{"formula": "ThSiC2", "sg": "P21/c", "xc": "DFT-r2SCAN", "formation energy from the elements [eV per atom]": -0.3}
{"formula": "Pb26BeS27", "sg": "Imm2", "xc": "r2SCAN+rVV10", "formation energy from the elements [eV per atom]": -0.7}
{"formula": "CsRb3Y4Ti6O20", "sg": "P1, triclinic", "xc": "DFT-r2SCAN", "formation energy from the elements [eV per atom]": -3.3}
{"formula": "Mo5N3", "sg": "P6_3/mmc, hexagonal", "xc": "DFT-r2SCAN", "formation energy from the elements [eV per atom]": -0.4}